{"formula": "C14H18N2S6", "sg": "P-1", "xc": "r²SCAN+rVV10", "nearest neighbours (C–H) [Å]": 1.09, "nearest neighbours (C–N) [Å]": 1.37, "nearest neighbours (C–C) [Å]": 1.38, "nearest neighbours (C–S) [Å]": 1.64}
{"formula": "Y8Al3Ge9", "sg": "C2/m", "xc": "r²SCAN", "nearest neighbours (Ge–Ge) [Å]": 2.58, "nearest neighbours (Al–Ge) [Å]": 2.65, "nearest neighbours (Y–Ge) [Å]": 2.99}
{"formula": "Sc4Mn2Zn3C3", "sg": "C2/c", "xc": "r²SCAN", "nearest neighbours (Mn–C) [Å]": 2.01, "nearest neighbours (Sc–C) [Å]": 2.25, "nearest neighbours (Zn–Zn) [Å]": 2.48}
{"formula": "CaMg8", "sg": "I4/mmm", "xc": "r²SCAN", "nearest neighbours (Mg–Mg) [Å]": 3.09, "nearest neighbours (Ca–Mg) [Å]": 3.31}
{"formula": "TiTa5W2", "sg": "I4/mmm", "xc": "r²SCAN", "nearest neighbours (Ta–W) [Å]": 2.78, "nearest neighbours (Ta–Ta) [Å]": 2.87, "nearest neighbours (Ti–Ta) [Å]": 2.87}
{"formula": "Zr4CoNi", "sg": "I422", "xc": "r²SCAN", "nearest neighbours (Co–Ni) [Å]": 2.68, "nearest neighbours (Zr–Ni) [Å]": 2.73}
{"formula": "K4TlPu3O12", "sg": "I4/m", "xc": "r²SCAN+U", "nearest neighbours (Pu–O) [Å]": 1.83, "nearest neighbours (Tl–O) [Å]": 2.53, "nearest neighbours (K–O) [Å]": 2.85}
{"formula": "MgRhSb", "sg": "Pnma", "xc": "r²SCAN", "nearest neighbours (Rh–Sb) [Å]": 2.62, "nearest neighbours (Mg–Rh) [Å]": 2.75}
{"formula": "Y3Mg3Rh2Cu", "sg": "P-62m", "xc": "r²SCAN", "nearest neighbours (Mg–Cu) [Å]": 2.68, "nearest neighbours (Mg–Rh) [Å]": 2.84, "nearest neighbours (Y–Rh) [Å]": 2.97}
{"formula": "K2MnP2S7", "sg": "P-1", "xc": "r²SCAN+rVV10", "nearest neighbours (P–S) [Å]": 1.98, "nearest neighbours (Mn–S) [Å]": 2.34, "nearest neighbours (K–S) [Å]": 3.16}
{"formula": "TlPmGeS4", "sg": "P2_1/m", "xc": "r²SCAN+rVV10", "nearest neighbours (Ge–S) [Å]": 2.18, "nearest neighbours (Pm–S) [Å]": 2.85, "nearest neighbours (Tl–S) [Å]": 3.15}
{"formula": "C10H8MnN14", "sg": "P-1", "xc": "r²SCAN+rVV10", "nearest neighbours (C–H) [Å]": 1.08, "nearest neighbours (N–N) [Å]": 1.13, "nearest neighbours (C–N) [Å]": 1.34, "nearest neighbours (C–C) [Å]": 1.38, "nearest neighbours (Mn–N) [Å]": 2.19}
{"formula": "RaSrCuO3", "sg": "C2/m", "xc": "r²SCAN", "nearest neighbours (Cu–O) [Å]": 1.93, "nearest neighbours (Sr–O) [Å]": 2.52, "nearest neighbours (Ra–O) [Å]": 2.69}
{"formula": "YSc2ZrN4", "sg": "P2/m", "xc": "r²SCAN", "nearest neighbours (Sc–N) [Å]": 2.26, "nearest neighbours (Zr–N) [Å]": 2.28, "nearest neighbours (Y–N) [Å]": 2.36}
{"formula": "LaPtIn5", "sg": "P4/mmm", "xc": "r²SCAN", "nearest neighbours (Pt–In) [Å]": 2.81, "nearest neighbours (In–In) [Å]": 2.99, "nearest neighbours (La–In) [Å]": 3.32}
{"formula": "Li3Sc3ZrS8", "sg": "R-3m", "xc": "r²SCAN", "nearest neighbours (Zr–S) [Å]": 2.57, "nearest neighbours (Sc–S) [Å]": 2.58, "nearest neighbours (Li–S) [Å]": 2.66}
{"formula": "Rh2Al8Si", "sg": "C2/m", "xc": "r²SCAN", "nearest neighbours (Al–Al) [Å]": 2.43, "nearest neighbours (Rh–Al) [Å]": 2.51, "nearest neighbours (Al–Si) [Å]": 2.54}
{"formula": "Mg2Al2Te2Se3", "sg": "P-3m1", "xc": "r²SCAN+rVV10", "nearest neighbours (Al–Se) [Å]": 2.30, "nearest neighbours (Al–Te) [Å]": 2.65, "nearest neighbours (Mg–Se) [Å]": 2.69}
{"formula": "Cu2HfGa", "sg": "P63/mmc", "xc": "r²SCAN", "nearest neighbours (Cu–Ga) [Å]": 2.50, "nearest neighbours (Cu–Hf) [Å]": 2.71}
{"formula": "Ce6Mg23Sn", "sg": "Fm-3m", "xc": "r²SCAN", "nearest neighbours (Mg–Mg) [Å]": 2.99, "nearest neighbours (Ce–Sn) [Å]": 3.17}
{"formula": "Sc5Sn2Bi", "sg": "I4/mcm", "xc": "r²SCAN", "nearest neighbours (Sc–Sn) [Å]": 2.92, "nearest neighbours (Sc–Bi) [Å]": 3.17}
{"formula": "La4GaSbN", "sg": "Cmcm", "xc": "r²SCAN+rVV10", "nearest neighbours (La–N) [Å]": 2.48, "nearest neighbours (La–Ga) [Å]": 3.19, "nearest neighbours (La–Sb) [Å]": 3.20}
{"formula": "ZrCr2Al4", "sg": "I4/mmm", "xc": "r²SCAN", "nearest neighbours (Cr–Cr) [Å]": 2.55, "nearest neighbours (Al–Al) [Å]": 2.58, "nearest neighbours (Zr–Al) [Å]": 2.84}
{"formula": "TiVSnC", "sg": "P-3m1", "xc": "r²SCAN", "nearest neighbours (V–C) [Å]": 2.05, "nearest neighbours (Ti–C) [Å]": 2.13, "nearest neighbours (V–Sn) [Å]": 2.87}